Calculated properties

DFT-r2SCAN gives NbTiMo2 [Cmmm, No. 65] a density of states within about 0.2 eV of the Fermi level of 1.004 states/eV per atom, a mean Fermi velocity of 4.004 10⁵ m/s, a shear modulus (Hill average) of 63.21 GPa, a Young's modulus (Hill average) of 171.7 GPa, a Drude plasma energy (mean over directions) of 6.462 eV and a resistivity times mean free path, ρλ (mean over directions) of 6.760 10⁻¹⁶ Ω m².